Calculated properties

[r2SCAN] reduced-density amorphous InGaZnO4 (ρ = 5.53 g cm⁻³), O atom (bonded to 1 Ga and 3 Zn; 3.75 Å from the defect) at interstitial H (charge -1; as a hydroxyl; nearest metals Ga at 2.4 Å, Zn at 2.5 Å, In at 3.1 Å, Ga at 3.4 Å and Zn at 3.6 Å) (remark: such values missed their lab check; a learned potential made the glass; metals trap two of the electrons, and in HSE06 such forms are almost never as stable as charge +1; includes a lasting rearrangement of the glass): C_Q (e²qQ/h) of ¹⁷O = -2.27 MHz, EFG asymmetry parameter η = 0.64